Calculated properties

Formula & Case & Functional & Remark & Result \\
\hline
isolated Os⁰–Hg⁰ atom pair & lowest electronic state found, spin-unrestricted & scalar-relativistic r2SCAN & spin-contaminated, so the true ground state's may differ & number of excess majority-spin electrons at a distance of 0.6 Å 0.00; number of excess majority-spin electrons at a distance of 0.7 Å 0.00 \\
isolated Hf⁰–Hg⁰ atom pair & lowest electronic state found, spin-unrestricted & scalar-relativistic PBE0 & unlike r2SCAN's & number of excess majority-spin electrons at a distance of 2 Å 2 \\